Q: What does PBEsol give for cubic BeZn3S4 (beryllium zinc sulfide) in No. 215?
A: The elastic stiffness constant C44 is 54.21 GPa, the Poisson's ratio from the Hill-averaged bulk and shear moduli is 0.293, the longitudinal acoustic velocity (polycrystalline average) is 5.942 km/s, the polycrystalline shear wave velocity is 3.214 km/s and the θ_D from elastic constants is 408.9 K.

Q: What does PET-OMat-S (machine-learned potential) give for hexagonal LaIrGe (lanthanum iridium germanide) in No. 187?
A: The elastic stiffness constant C44 is 12.39 GPa and the Poisson's ratio from the Hill-averaged bulk and shear moduli is 0.460.

Q: What does SevenNet-0 (machine-learned potential) give for tetragonal HfZrMoPd intermetallic in No. 99 (remark: doubtful: it relaxed to a cell whose proportions differ from the given one's by over 8%)?
A: The elastic stiffness constant C44 is 21.40 GPa, the Poisson's ratio from the Hill-averaged bulk and shear moduli is 0.435, the longitudinal acoustic velocity (polycrystalline average) is 4.318 km/s, the polycrystalline shear wave velocity is 1.466 km/s and the θ_D from elastic constants is 187.1 K.

Task: estimate the SevenNet-l3i5 (machine-learned potential) result for LiBaAs in P4/nmm.
Answer: elastic stiffness constant C44 12.79 GPa, Poisson's ratio from the Hill-averaged bulk and shear moduli 0.251, longitudinal acoustic velocity (polycrystalline average) 3.205 km/s, polycrystalline shear wave velocity 1.848 km/s and θ_D from elastic constants 203.3 K

Q: What does PET-OMAD-S (machine-learned potential) give for tetragonal MoZnSb (molybdenum zinc antimonide) in No. 107?
A: The elastic stiffness constant C44 is 96.64 GPa, the Poisson's ratio from the Hill-averaged bulk and shear moduli is 0.264, the longitudinal acoustic velocity (polycrystalline average) is 5.156 km/s, the polycrystalline shear wave velocity is 2.919 km/s and the θ_D from elastic constants is 378.0 K.

Q: What does PET-OMAD-S (machine-learned potential) give for Ti2AuC MAX phase?
A: The elastic stiffness constant C44 is 46.85 GPa, the Poisson's ratio from the Hill-averaged bulk and shear moduli is 0.327, the longitudinal acoustic velocity (polycrystalline average) is 5.028 km/s, the polycrystalline shear wave velocity is 2.552 km/s and the θ_D from elastic constants is 358.0 K.

Task: estimate the vdW-DF3-opt1 result for hexagonal ordered Ba0.5Sr0.5As in No. 187.
Answer: elastic stiffness constant C44 25.92 GPa, Poisson's ratio from the Hill-averaged bulk and shear moduli 0.270, longitudinal acoustic velocity (polycrystalline average) 3.831 km/s, polycrystalline shear wave velocity 2.152 km/s and θ_D from elastic constants 222.7 K

Q: What does GFN1-xTB (tight binding) give for tetragonal ordered In0.8Ga0.2P0.8As0.2 in No. 119?
A: The elastic stiffness constant C44 is 29.90 GPa, the Poisson's ratio from the Hill-averaged bulk and shear moduli is 0.336, the theoretical Vickers hardness (H_v, empirical model) is 3.716 GPa, the longitudinal acoustic velocity (polycrystalline average) is 4.606 km/s, the polycrystalline shear wave velocity is 2.291 km/s and the θ_D from elastic constants is 259.1 K.

Task: estimate the Stillinger-Weber (force field) result for Zn6SeTe5 in P3m1.
Answer: elastic stiffness constant C44 21.95 GPa, Poisson's ratio from the Hill-averaged bulk and shear moduli 0.325, longitudinal acoustic velocity (polycrystalline average) 4.008 km/s, polycrystalline shear wave velocity 2.043 km/s and θ_D from elastic constants 226.1 K

Task: estimate the PET-OMAD-S (machine-learned potential) result for tetragonal W2IrNi intermetallic in No. 123.
Answer: elastic stiffness constant C44 186.0 GPa, Poisson's ratio from the Hill-averaged bulk and shear moduli 0.295, longitudinal acoustic velocity (polycrystalline average) 5.107 km/s, polycrystalline shear wave velocity 2.752 km/s and θ_D from elastic constants 380.5 K

Q: What does PET-OMat-S (machine-learned potential) give for tetragonal YCuZn5 intermetallic in No. 123?
A: The elastic stiffness constant C44 is 43.77 GPa, the Poisson's ratio from the Hill-averaged bulk and shear moduli is 0.300, the longitudinal acoustic velocity (polycrystalline average) is 4.188 km/s, the polycrystalline shear wave velocity is 2.239 km/s and the θ_D from elastic constants is 285.3 K.

Task: estimate the PET-OMat-S (machine-learned potential) result for rhombohedral RbTlBa2Br6 (rubidium thallium barium bromide) in No. 146.
Answer: elastic stiffness constant C44 5.47 GPa, Poisson's ratio from the Hill-averaged bulk and shear moduli 0.363, longitudinal acoustic velocity (polycrystalline average) 2.268 km/s, polycrystalline shear wave velocity 1.051 km/s and θ_D from elastic constants 98.55 K

Task: estimate the HSE06+D3(BJ) result for trigonal TiSn2Se6 (titanium tin selenide) in No. 162.
Answer: elastic stiffness constant C44 14.46 GPa and Poisson's ratio from the Hill-averaged bulk and shear moduli 0.255

Q: What does PET-OMAD-S (machine-learned potential) give for trigonal Ta4V2C3 (tantalum vanadium carbide) in No. 156?
A: The elastic stiffness constant C44 is 75.36 GPa, the Poisson's ratio from the Hill-averaged bulk and shear moduli is 0.305, the longitudinal acoustic velocity (polycrystalline average) is 5.354 km/s, the polycrystalline shear wave velocity is 2.834 km/s and the θ_D from elastic constants is 404.9 K.

Q: What does HSE06 give for MnCoSi4 in P4/mmm?
A: The elastic stiffness constant C44 is 135.1 GPa and the maximum local spin moment is 0.925 Bohr magnetons.

Task: estimate the r2SCAN result for cubic Ti2MoPt intermetallic in No. 225.
Answer: elastic stiffness constant C44 78.30 GPa, Poisson's ratio from the Hill-averaged bulk and shear moduli 0.300, longitudinal acoustic velocity (polycrystalline average) 5.676 km/s, polycrystalline shear wave velocity 3.035 km/s and θ_D from elastic constants 406.1 K

Q: What does PET-OMAD-S (machine-learned potential) give for rhombohedral ordered Cd0.75Zn0.25S0.75Te0.25 in No. 160?
A: The elastic stiffness constant C44 is 16.64 GPa, the Poisson's ratio from the Hill-averaged bulk and shear moduli is 0.353, the longitudinal acoustic velocity (polycrystalline average) is 3.988 km/s, the polycrystalline shear wave velocity is 1.901 km/s and the θ_D from elastic constants is 216.7 K.

Task: estimate the PET-MAD-S 1.6 (machine-learned potential) result for tetragonal Mg4GaSn intermetallic in No. 123.
Answer: elastic stiffness constant C44 33.12 GPa, Poisson's ratio from the Hill-averaged bulk and shear moduli 0.218, longitudinal acoustic velocity (polycrystalline average) 5.067 km/s, polycrystalline shear wave velocity 3.042 km/s and θ_D from elastic constants 347.0 K

Task: estimate the PET-OMAD-S (machine-learned potential) result for rhombohedral ZrHgSe2 (zirconium mercury selenide) in No. 166.
Answer: elastic stiffness constant C44 7.39 GPa, Poisson's ratio from the Hill-averaged bulk and shear moduli 0.243, longitudinal acoustic velocity (polycrystalline average) 2.451 km/s, polycrystalline shear wave velocity 1.428 km/s and θ_D from elastic constants 160.3 K

Q: What does PBEsol give for cubic WMoNiAl intermetallic in No. 216?
A: The elastic stiffness constant C44 is 99.49 GPa, the Poisson's ratio from the Hill-averaged bulk and shear moduli is 0.363, the longitudinal acoustic velocity (polycrystalline average) is 5.404 km/s, the polycrystalline shear wave velocity is 2.503 km/s and the θ_D from elastic constants is 348.4 K.

Task: estimate the PBEsol result for CdZn3SnO6 in R3m.
Answer: elastic stiffness constant C44 31.35 GPa, Poisson's ratio from the Hill-averaged bulk and shear moduli 0.391, longitudinal acoustic velocity (polycrystalline average) 5.367 km/s, polycrystalline shear wave velocity 2.273 km/s and θ_D from elastic constants 329.2 K

Task: estimate the PET-OMat-S (machine-learned potential) result for tetragonal ordered Mg0.5Zn0.5GeAs2 in No. 82.
Answer: elastic stiffness constant C44 39.02 GPa, Poisson's ratio from the Hill-averaged bulk and shear moduli 0.267, longitudinal acoustic velocity (polycrystalline average) 4.562 km/s, polycrystalline shear wave velocity 2.573 km/s and θ_D from elastic constants 293.1 K

Q: What does PET-OMAD-S (machine-learned potential) give for rhombohedral Ag2Pd3Sn2 intermetallic in No. 160?
A: The elastic stiffness constant C44 is 18.47 GPa, the Poisson's ratio from the Hill-averaged bulk and shear moduli is 0.409, the longitudinal acoustic velocity (polycrystalline average) is 3.807 km/s, the polycrystalline shear wave velocity is 1.494 km/s and the θ_D from elastic constants is 192.8 K.

Q: What does MACE-MPA-0 (machine-learned potential) give for tetragonal RhNi2Sn intermetallic in No. 123?
A: The elastic stiffness constant C44 is 95.85 GPa, the Poisson's ratio from the Hill-averaged bulk and shear moduli is 0.310, the longitudinal acoustic velocity (polycrystalline average) is 5.230 km/s, the polycrystalline shear wave velocity is 2.745 km/s and the θ_D from elastic constants is 380.9 K.